Task: estimate the r²SCAN+U result for cubic Cu3 La1 Ni4 O12 [Im$\bar{3}$].
Answer: η$_{Q}$(Ni) 0.00, absolute value of the nuclear quadrupole coupling constant of nickel 5.21 MHz, highest nuclear quadrupole resonance frequency of nickel 2.60 MHz, O-site V$_{zz}$ -14.2 ×10²¹ V/m², η$_{Q}$(O) 0.11 and absolute value of the nuclear quadrupole coupling constant of oxygen 8.82 MHz